PBE predicts that the (001) surface of W2MoSi6 (C222) (6.6 Å film) (remark: doubtful: it includes the strain energy of another functional's geometry) has a surface energy of 2.10 J/m². r2SCAN+D3(BJ) predicts that Br substituting for S (4-fold site) in a sheet of CaBiS₂F (25% Br) (remark: doubtful) has a work function of 5.97 eV. PBEsol+D3(BJ) predicts that a sheet of BiSb3SeTe5 (Cm) (1 layer) has an electron affinity of 4.17 eV. PET-OMAD-S (machine-learned potential) gives the (11-20) surface of α-GeTe (R3m) (6.3 Å film) a surface energy of 0.51 J/m².